Simulation summary

the seventh transition state in the aqueous cleavage of the Si-O bond of Si(NH2)2(OH)-OSiH3 (a cluster model of silicon oxynitride) by HF with HCl (3 further explicit waters, etchant at 1 mol/L, its parts already together, associative path; at this point: Si-O breaks) was studied in B3LYP-D4/C-PCM, where its Si(central)–O(leaving) bond length equals 2.349 Å and its modulus of the imaginary frequency ω<sub>i</sub> equals 70 cm^-1.
the intermediate in the aqueous cleavage of the Si-O bond of Si(OH)2-O in the ring Si(OH)2O(SiH2O)2 (a cluster model of strained SiO2) by F⁻ with NH4⁺ (3 further explicit waters, etchant at 1 mol/L, its parts already together, associative path; at this point: adduct) was studied in B3LYP-D4/C-PCM, where its Si(central)–O(leaving) bond length equals 1.807 Å, its interatomic distance between Si and F in the new bond equals 1.702 Å and its angle between the newly formed bond and the leaving-group bond equals 174 degrees.
Within B3LYP-D4/C-PCM, the intermediate in the aqueous cleavage of the Si-O bond of Si(OSiH3)3-OH (a cluster model of SiO2) by F⁻ with NH4⁺ (3 further explicit waters, etchant at 1 mol/L, its parts already together, associative path; at this point: adduct) is found to have a Si(central)–O(leaving) bond length of 1.685 Å, an interatomic distance between Si and F in the new bond of 1.723 Å and an angle between the newly formed bond and the leaving-group bond of 87 degrees.
Within B3LYP-D4/C-PCM, the second transition state for cleavage of the Si–O bond in the SiO<sub>2</sub> cluster model Si(OH)<sub>2</sub>F-OSiH<sub>3</sub> by HF<sub>2</sub>⁻ in water (1 further explicit water, etchant at 1 mol/L, associative path; at this point: Si-O breaks and H transfer) is found to have a Si(central)–O(leaving) bond length of 2.112 Å and a modulus of the imaginary frequency ω<sub>i</sub> of 120 cm^-1.
Within B3LYP-D4/C-PCM, intermediate II of the aqueous-phase acid hydrolysis of Si–O in Si(OSiH<sub>3</sub>)F<sub>2</sub>–OSiH<sub>3</sub> (SiO<sub>2</sub> cluster) with H<sub>3</sub>O⁺ (1 further explicit water, etchant at 1 mol/L, associative path; at this point: adduct) is found to have a Si(central)–O(leaving) bond length of 1.881 Å.